r²SCAN run on amorphous In-Zn-O with In:Zn = 1:2, O atom (bonded to 1 In and 3 Zn; 3.10 Å from the defect) at an O vacancy (charge 0; the missing O was bonded to 1 In and 3 Zn; nearest metals In at 1.9 Å, Zn at 2.0 Å, Zn at 2.5 Å, Zn at 2.6 Å and Zn at 3.3 Å) (remark: such values missed their lab check; a learned potential made the glass; the structure isn't a minimum in HSE06; includes a lasting rearrangement of the glass) finished: electric quadrupole coupling constant C_Q of the O-17 nucleus = 2.80 MHz, electric field gradient asymmetry parameter = 0.83
HSE06 on r²SCAN geometries run on amorphous InGaZnO4 of low density (4.75 g/cm³), O atom (bonded to 3 In and 1 Zn; 3.46 Å from the defect) at an O vacancy (charge 0; the missing O was bonded to 1 In, 1 Ga and 1 Zn; nearest metals In at 1.7 Å, Ga at 1.7 Å, Zn at 2.4 Å, Ga at 3.0 Å and Zn at 3.7 Å) (remark: such values missed their lab check; a learned potential made the glass; the sign means little, as η is near 1) finished: electric quadrupole coupling constant C_Q of the O-17 nucleus = 2.68 MHz